rhombohedral PaY₃Rb₃Se₈ (space group No. 166) | r²SCAN+rVV10 | pressure coefficient of the band gap dE_g/dP: -66.5 meV/GPa | theoretical dE_g/d ln V: 2.26 eV | theoretical volume deformation potential of the minimum direct band gap: 2.24 eV | log-log slope of magnetic moment versus volume: 0.09 | bulk modulus of elasticity: 34.1 GPa
monoclinic HfFeCl₆ (space group No. 15) | r²SCAN+U+rVV10 | pressure coefficient of the band gap dE_g/dP: -53.1 meV/GPa | theoretical dE_g/d ln V: 0.87 eV | theoretical volume deformation potential of the minimum direct band gap: 0.70 eV | log-log slope of magnetic moment versus volume: 0.00 | bulk modulus of elasticity: 16.3 GPa
triclinic C₁₀H₁₀Br₂Cu₂N₂ (space group No. 2) | r²SCAN+rVV10 | pressure coefficient of the band gap dE_g/dP: 7.9 meV/GPa | theoretical dE_g/d ln V: -0.13 eV | theoretical volume deformation potential of the minimum direct band gap: -0.21 eV | bulk modulus of elasticity: 16.3 GPa
weberite-type CrMgAg₂F₇ | r²SCAN+U | pressure coefficient of the band gap dE_g/dP: -12.5 meV/GPa | theoretical dE_g/d ln V: 1.02 eV | theoretical volume deformation potential of the minimum direct band gap: 0.89 eV | log-log slope of magnetic moment versus volume: 0.04 | bulk modulus of elasticity: 81.7 GPa
triclinic VLaN₃ (space group No. 1) | r²SCAN | pressure coefficient of the band gap dE_g/dP: 1.3 meV/GPa | theoretical dE_g/d ln V: -0.14 eV | theoretical volume deformation potential of the minimum direct band gap: -0.62 eV | bulk modulus of elasticity: 107 GPa
rhombohedral GaSiTe (space group No. 166) | r²SCAN+rVV10 | pressure coefficient of the band gap dE_g/dP: -156 meV/GPa | theoretical dE_g/d ln V: 4.82 eV | bulk modulus of elasticity: 30.8 GPa
cubic SrSiF₆ (space group No. 225) | r²SCAN | pressure coefficient of the band gap dE_g/dP: 67.4 meV/GPa | theoretical dE_g/d ln V: -3.93 eV | theoretical volume deformation potential of the minimum direct band gap: -3.93 eV | bulk modulus of elasticity: 58.3 GPa
Cs2Mn(SO4)F3 (space group P21/c) | r²SCAN+U | pressure coefficient of the band gap dE_g/dP: 0.5 meV/GPa | theoretical dE_g/d ln V: -0.01 eV | theoretical volume deformation potential of the minimum direct band gap: -0.16 eV | log-log slope of magnetic moment versus volume: 0.08 | bulk modulus of elasticity: 29.2 GPa
rhombohedral SmNaS₂ (space group No. 166) | r²SCAN (remark: 4f levels left out) | pressure coefficient of the band gap dE_g/dP: -45.5 meV/GPa | theoretical dE_g/d ln V: 2.05 eV | theoretical volume deformation potential of the minimum direct band gap: 1.89 eV | bulk modulus of elasticity: 45.1 GPa
monoclinic RhScO₃ (space group No. 14) | r²SCAN | pressure coefficient of the band gap dE_g/dP: 13.4 meV/GPa | theoretical dE_g/d ln V: -2.82 eV | theoretical volume deformation potential of the minimum direct band gap: -2.96 eV | bulk modulus of elasticity: 211 GPa
triclinic C₁₂H₃₃F₁₂N₆NaO₁₂Si₂ (space group No. 2) | r²SCAN+rVV10 | pressure coefficient of the band gap dE_g/dP: -51.5 meV/GPa | theoretical dE_g/d ln V: 1.41 eV | theoretical volume deformation potential of the minimum direct band gap: 1.63 eV | bulk modulus of elasticity: 27.3 GPa
orthorhombic TcCa₂LiN₄ (space group No. 31) | r²SCAN | pressure coefficient of the band gap dE_g/dP: 9.0 meV/GPa | theoretical dE_g/d ln V: -0.57 eV | theoretical volume deformation potential of the minimum direct band gap: -0.64 eV | bulk modulus of elasticity: 63.7 GPa